DFT results

Calculations on SrZnGa2 [Cmcm] with r²SCAN yield an E_f of -0.4 eV/atom.